Computed values

Crystal  Space group  System  Method  Remark  Result
trigonal LaO6PbSb  P312  (11-20) in-plane biaxial strain of +2%, no out-of-plane cell relaxation  HSE06  -  calculated Eg^dir 3.571 eV
orthorhombic BiFe2O8Sb  Immm  [100] axis strained uniaxially by +0.8%  SevenNet-0 (machine-learned potential)  -  strain energy Es 0.476 meV per atom; uniaxial stress σ (positive in tension) 1.569 GPa
orthorhombic AsMgPSi  I2_12_12_1  -  PBEsol  -  transverse acoustic velocity vT in polycrystalline form 3.130 km/s; Debye characteristic temperature from elastic data 372.4 K
RbCoSe2  I-4m2  -  HSE06  -  volume 26 Å³ per atom
tetragonal titanium silicide (Ti2Si)  I4/mcm  -  LDA  -  DOS within ~0.2 eV of EF 0.518 states/eV per atom; energy relative to the P-62m phase 4.19 meV per atom
KTlTeSe4  Cm  +1.6% biaxial strain in the (001) plane  MN12-SX  -  calculated band gap Eg 1.5 eV
orthorhombic BeCd2S2Se  Imm2  -  vdW-DF2  without LO-TO splitting  highest optical phonon frequency at Γ 461 cm^-1
gallium antimonide  -  sheared by +1.2% between the [001] and [110] axes  rev-vdW-DF2  -  strain energy Es 0.417 meV per atom; shearing stress (τ) 0.404 GPa
orthorhombic ordered Sn0.5Ge0.25Si0.25  Pmm2  biaxial ε∥ = -0.75%, (001) plane  PET-OMat-S (machine-learned potential)  -  volume 29 Å³ per atom
RhAl3S6  R-3  -  HSE06  -  calculated band gap Eg 2.0 eV
orthorhombic GeSi5  Imm2  -  PBEsol  -  longest Ge–X distance (X = first-shell neighbor) 2.400 Å
rhombohedral Sr-Ca-Cu-Ga compound SrCaCuGa  R3m  -  optB86b-vdW  -  DOS within ~0.2 eV of EF 0.820 states/eV per atom; avg. Fermi velocity vF 3.453 10⁵ m/s